Computed values

crystal  space group  functional  root-mean-square displacement of Pb along one axis at 298 K [angstrom]  root-mean-square displacement of Sb along one axis at 298 K [angstrom]  root-mean-square displacement of O along one axis at 298 K [angstrom]
O₆PbSb₂  P3̄1m, trigonal  r²SCAN  0.100  0.069  0.090